{"formula": "Ge(100)-(2×1), with one H on each dimer atom", "case": "etch step (*Ge)2(*GeH)GeH + H2O(g) → (*Ge)2(*GeH)Ge(OH) + H2(g) (H2O replacing H), 1.28 nm² cell", "xc": "rev-vdW-DF2//r²SCAN+rVV10", "remark": "r2SCAN+rVV10 missed its lab check on barriers", "intrinsic activation barrier (referenced to the adsorbed reactants) [eV]": 1.73, "ETS (relative to separated reactants) [eV]": 1.49, "reverse barrier from the adsorbed products [eV]": 1.60, "overall barrier height (greatest energy of any state above any preceding one, desorption steps included) [eV]": 1.73}
{"formula": "hydroxyl-terminated monoclinic HfO2(-111) with 2.3 terminal and 2.3 bridged OH per nm²", "case": "band of the bend of OH bonded to Hf (one mode per cell) at the reacting site after the step (O)2HfCl2* + H2O → (O)2HfCl(OH)* + HCl (earlier: HfCl4 binds at O-H and loses Cl as HCl, then the grafted group loses Cl as HCl to another O-H), simulation cell of 1.3 nm²", "xc": "rev-vdW-DF2", "remark": "not checked against measurements; the product may have lower forms", "absolute IR intensity A per cell (E-field perpendicular to the surface) [km/mol]": 14}
{"formula": "gas-phase reaction ZnMe(NC4H8) → ZnMe + NC4H8", "case": "NC4H8: pyrrolidino", "xc": "a collision-limit estimate on CCSD(T)//PBE0-D3(BJ)", "remark": "not checked against measurements", "log10 of an upper bound on the high-pressure rate constant in s⁻¹ at 200 °C": -15.5, "log10 of an upper bound on the high-pressure rate constant in s⁻¹ at 300 °C": -9.6, "log10 of an upper bound on the high-pressure rate constant in s⁻¹ at 400 °C": -5.4}
{"formula": "reaction LaFCl2(g) + e⁻ → LaFCl(g) + Cl⁻(g)", "xc": "CCSD(T)//ωB97X-D3(BJ)", "remark": "not checked against measurements", "0 K thermochemical threshold energy [eV]": 1.76}
{"formula": "Ru(0001) clean surface", "case": "reaction SiH3* → SiH2* + H* (further dissociation; following SiH4 → SiH3* + H*; the grafted Si is bonded to three Ru of the surface), surface supercell of 1.01 nm²", "xc": "r²SCAN+rVV10", "remark": "other bonds change too", "ΔZPE‡ from the initial state of the path [eV]": -0.04}
{"formula": "HCOO-covered Mo(111)", "case": "A = 1.2 nm²", "xc": "RPBE//rev-vdW-DF2", "remark": "the surface itself rearranges; a forced packing, past saturation", "integral formation energy per adsorbate at 12.5 nm⁻² coverage, vs. H2O(g), CH4(g) and H2(g) [eV]": 2.43}
{"formula": "second intermediate in the aqueous cleavage of the Si-N bond of Si(NH2)2(OH)-N(SiH3)2 (a cluster model of silicon nitride) by HF with H3O⁺", "case": "3 further explicit waters, etchant at 1 mol/L, its parts already together, associative path; at this point: adduct", "xc": "ωB97M-V/SMD//B3LYP-D4", "Si-N Wiberg bond order (bond to the leaving group)": 0.71, "intrinsic atomic orbital (IAO) charge on the Si center [e]": 1.85, "partial charge on the leaving nitrogen from intrinsic atomic orbital analysis [e]": -1.35, "bond order (Wiberg) of the new Si–F linkage": 0.59}
{"formula": "(11-20) facet of α-AlF3", "case": "reaction Al* + 3 F* + H(Me2amd)(g) → Al vacancy + AlF2(Me2amd)(g) + HF(g) (Me2amd = N,N'-dimethylacetamidinate) at a top Al atom (originally bonded to 5 F), cell area 1.39 nm²", "xc": "RPBE//r²SCAN+rVV10", "remark": "r2SCAN+rVV10 missed its lab check on which materials etch", "total reaction energy per atom removed [eV]": 1.98}
{"formula": "Hacac adsorbed on Ir(211)", "case": "Hacac: acetylacetone (enol)", "xc": "detailed balance with unit sticking on rev-vdW-DF2", "remark": "this method missed its lab check on binding energies", "log10(k_des/s⁻¹) at 200 °C": -4.8, "log10(k_des/s⁻¹) at 300 °C": -0.7, "log10(k_des/s⁻¹) at 400 °C": 2.2}
{"formula": "Ni(CH3N(CH3)CHCH(CH3)O) adspecies on the Si-terminated (111) surface of NiSi2", "xc": "RPBE//rev-vdW-DF2", "remark": "the same calculation in rev-vdW-DF2 missed its lab check", "ΔE_form, energy zero set by solid Ni and CH4, H2O, NH3 and H2 gases [eV]": 5.24}
{"formula": "substitutional F at the O site in a-InGaZnO with In:Ga:Zn = 5:1:6", "case": "at an O position whose bonds to In were 1.99, 2.19, 2.20 and 2.24 Å long before the defect was created", "xc": "HSE06", "remark": "a learned potential made the glass; not checked against measurements; one site in one model", "(+1/-1) transition level below the conduction band [eV]": -0.52}
{"formula": "isolated neutral Kr–Au diatomic system", "case": "best candidate found for the electronic ground state", "xc": "scalar-relativistic r²SCAN", "splitting between the two lowest-energy electron configurations found (R = 0.35 Å) [eV]": 0.50, "splitting between the two lowest-energy electron configurations found (R = 0.4 Å) [eV]": 0.46, "splitting between the two lowest-energy electron configurations found (R = 0.5 Å) [eV]": 0.01, "splitting between the two lowest-energy electron configurations found (R = 0.6 Å) [eV]": 0.80}
{"formula": "aqueous Ge-S scission with H3PO4 as the etching species (GeH2(OH)-SGeH3 cluster for GeS2)", "case": "3 more waters included explicitly, 1 mol dm⁻³ etchant, proceeds directly with no adduct", "xc": "ωB97M-V/SMD//B3LYP-D4", "remark": "this method missed its lab check; the change with temperature is unreliable", "ΔG‡ at 80 °C (maximum rise in G from the reactants or any prior minimum) [kJ/mol]": 97.5, "log10(k_Eyring/s⁻¹) per bond at 80 °C with 1 mol/L etchant": -1.6, "ΔG‡ at 160 °C (maximum rise in G from the reactants or any prior minimum) [kJ/mol]": 113.9, "log10(k_Eyring/s⁻¹) per bond at 160 °C with 1 mol/L etchant": -0.8}
{"formula": "reaction Al(N(CH3)2)2(CH3)* → Al(N(CH3)2)(CH3)* + N(CH3)2* on Al-terminated Al3Ti(110)", "xc": "harmonic transition-state theory on optB88-vdW//rev-vdW-DF2", "remark": "the same calculation in rev-vdW-DF2 missed its lab check on barriers", "lg(k_fwd/s⁻¹) at 200 °C": 4.8, "lg(k_fwd/s⁻¹) at 300 °C": 6.3, "lg(k_fwd/s⁻¹) at 400 °C": 7.3, "log10 of the site-normalized backward rate constant in s⁻¹ at unit coverages, 300 °C": 5.1, "log10 of the reaction probability per incident gas molecule at 300 °C": 0.0}
{"formula": "aqueous conversion of [Ru(HO2)(OH)3(H2O)2] (octahedral, triplet, ligand bound by 1 O, protonated at O) to [Ru(HO2)(OH)3(H2O)] (trigonal bipyramidal, singlet, ligand bound by 1 O, protonated at O)", "case": "balanced by liquid water; ligand, in any protonation state: peroxide", "xc": "ωB97M-V/SMD//B3LYP-D4 with no outer waters", "remark": "not checked against measurements", "standard Gibbs energy difference (products − reactants) at 25 °C [kJ/mol]": -1.6}
{"formula": "organosilicate glass (SiCOH) with CH2 as a quarter of its bridges (modelled as Si32C16O48H32)", "case": "one CO molecule, at one cell's lowest site, centred 3.36 Å from the nearest atom of the undisturbed glass, closest contact C to H 2.92 Å", "xc": "PBE0-D3(BJ) on r²SCAN+rVV10 geometries", "remark": "not checked against measurements; the glass is a bond-switching model", "incorporation energy E_inc (free-gas reference, negative means bound) [eV]": -0.32}
{"formula": "amorphous phase of InGaZnO4 (3 K/ps quench)", "case": "O atom (bonded to 3 In and 1 Zn at 1.97 to 2.27 Å), no defects, quench #4", "xc": "LAK on r²SCAN geometries", "remark": "such values missed their lab check; a learned potential made the glass; the sign means little, as η is near 1", "electric quadrupole coupling constant C_Q of the O-17 nucleus [MHz]": -2.24}
{"formula": "indium gallium oxide (amorphous, 1 In per 1 Ga)", "case": "Ga atom (bonded to 5 O; 3.24 Å from the defect) at an O vacancy holding one H (charge +1; as H on metal; the missing O was bonded to 3 In and 1 Ga; nearest metals Ga at 1.8 Å, In at 2.3 Å, In at 2.4 Å, Ga at 3.2 Å and In at 3.3 Å)", "xc": "HSE06 on r²SCAN geometries", "remark": "such values missed their lab check; a learned potential made the glass", "⁷¹Ga quadrupolar coupling constant C_Q [MHz]": -15.0}
{"formula": "amorphous SiO2 with 4.1 OH per nm²", "case": "C atom (in C16H41HfN4; bonded to 2 H, N and C; C-N 1.45 Å, C-C 1.52 Å; one of 5 alike) of reacted Hf(NEt2)4 (turned into C16H41HfN4 (with H from the slab, on O)), coverage 0.34 per nm²", "xc": "PBEsol ΔSCF on r²SCAN+rVV10 geometries", "remark": "its lab check passed, but had no case like this; one small patch, and a learned potential made the glass; the surface is metastable, as it has a lower form; other products may be lower", "C 1s core ionization energy (relative to the vacuum level of the surface with no adsorbate, calibrated using one experimental peak) [eV]": 290.62}
{"formula": "a-Si3N4 surface bearing 4.3 NH2 groups and 4.3 NH groups per nm²", "case": "HfCl4 adsorbed on a full inhibitor layer of benzotriazole (bound by benzotriazole + NH2* → C6H4N3* + NH3; 3.4 per nm²), less one molecule per cell,, 1.16 nm² slab cell, gas phase at 10 Pa", "xc": "transition-state theory on ωB97M-V//r²SCAN+rVV10", "remark": "not checked against measurements; one patch of a glass that a learned potential made; the slab has a lower form; with estimated vibrations", "log10 θeq of the intact molecule at 250 °C, neglecting reactions": -0.1}
{"formula": "CCHC adsorbed on the Co(0001) surface", "xc": "rev-vdW-DF2", "shortest interfacial C–Co bond, adsorbate C to surface Co [Å]": 1.87, "adsorbate C–C bond length [Å]": 1.44, "adsorbate C–H bond length [Å]": 1.10}
{"formula": "nickel silicide NiSi", "sg": "Pnma", "case": "free-standing 3.07 nm thick (100) film, 48-atomic-layer slab, both surfaces Si-terminated, unrelaxed spacing of 0.87 Å to the subsurface Ni layer, T = 300 K, transport along [010]", "xc": "r²SCAN", "remark": "not checked against measurements", "ballistic conductance normalised to width [G₀/nm]": 19.7, "G_ballistic/A [×10¹⁵ S/m²]": 0.497, "area-normalized ballistic conductance relative to bulk": 0.878, "electrical conductivity normalized to the bulk value for the same constant relaxation time": 0.626}
{"formula": "the reaction cyclo[C(CH2CH3)CH2CH2CH2CH2]* → cyclo[C(CH2CH3)CH2CH2CH2CH]* + H* on Si-terminated CoSi2(111)", "xc": "harmonic transition-state theory on optB88-vdW//rev-vdW-DF2", "remark": "the same calculation in rev-vdW-DF2 missed its lab check on barriers", "lg(k_fwd/s⁻¹) at 200 °C": 3.2, "lg(k_fwd/s⁻¹) at 300 °C": 5.0, "lg(k_fwd/s⁻¹) at 400 °C": 6.3, "log10 of the site-normalized backward rate constant in s⁻¹ at unit coverages, 300 °C": 5.0}
{"formula": "reactant complex of the gas-phase abstraction Ru(dmbd)(CO)3 + CH3 → Ru(CH3C(CH2)C(CH2)CH2)(CO)3 + CH4", "case": "doublet; dmbd: 2,3-dimethylbutadiene", "xc": "ωB97X-D3(BJ)", "entropy with respect to the infinitely separated reactants (298 K, 1 bar) [J/(mol K)]": -103.5, "net Hirshfeld charge on the first reactant moiety [e]": -0.01, "sum of atomic spin populations over the first reactant": 0.04}